Simulation summary

the Ta2MoSn (111) surface in Fm-3m was studied in r²SCAN+rVV10 (remark: perhaps lowered by a distortion), where its surface formation energy equals 1.83 J/m^2.
ScPS in Pnma was studied in r2SCAN, where its V/N equals 16.8 Å³/atom.
RbSn2Cl5 in I4/mcm was studied in HSE06, where its calculated minimum vertical gap between the valence and conduction bands equals 3.88 eV.
Within r²SCAN+rVV10, Ba2Ca2Bi2O in I4/mmm is found to have a V/N of 31.0 Å³/atom.
Within r²SCAN, Cd-doped GaAs (10^16 cm⁻³) grown at 850 °C with an anion share of 0.35 is found to have a log₁₀ of the free-hole density n_h in cm⁻³ of 16.06, a log10 of the solid solubility limit in atoms/cm³ of 19.52 and a supersaturation expressed as a chemical potential difference of -1.11 eV.
Within r²SCAN+rVV10, the LaRhH (001) surface in Cmcm is found to have a work function φ of 2.55 eV.
orthorhombic barium indium oxide was studied in r2SCAN, where its net spin moment equals 0.00 Bohr magnetons per atom.
Interstitial H in CaGdPd6 in Pmma was studied in r2SCAN, where its binding energy of an extra hydrogen atom to the host lattice equals 0.55 eV, its volume change on inserting one H atom equals 2.9 Å3 and its net cell magnetic moment change ΔM for one added H atom equals 0.05 μB.
the Na2ZrBr6 (0001) surface in R-3 (against: CdTe) was studied in band alignment (HSE06, as a correction to r²SCAN+rVV10), where its electron injection barrier from CdTe at the most stable face (HSE06) equals 0.11 eV, its HSE06 hole injection barrier from CdTe at the lowest-energy surface equals 2.16 eV and its barrier height min(Φ_e, Φ_h) from CdTe at the HSE06 level equals 0.11 eV.
Within PBE, SrPt2 in P6/mmm is found to have a V/N of 24.2 Å³/atom.
Within r2SCAN, U2SiAs in C2/m is found to have a formation energy of -0.77 eV atom⁻¹.
Within PBEsol, Al2O3: α-Al2O3 with 1 Al and 1 H added, in charge state +2, structure 64d459 is found to have a net change in energy since the start of -3.50 eV.
BaPd5 in P6/mmm was studied in BEEF-vdW, where its density equals 9.04 g cm⁻³ and its DOS at E_F equals 1.03 per eV per atom. In the lab, it shows a density of 9.66 g/cm³ (CaCu5 type, X-ray density, X-ray powder diffraction).
Ge_(1−x)Si_x (x = 25%) doped with 10^20.37 cm⁻³ In and grown at 425 °C was studied in HSE (25% exact exchange in Si, 33% in Ge) defect energies with mass action (remark: an upper limit), where its log₁₀ of the charge carried by compensating defects in e per cm³ equals 12.
Within r²SCAN+rVV10, Rb2BaO2 in P-3m1 is found to have a net spin moment of 0.00 Bohr magnetons per atom.
sodalite-type Mg4P6N12S was studied in r2SCAN, where its net spin moment equals 0.00 Bohr magnetons per atom.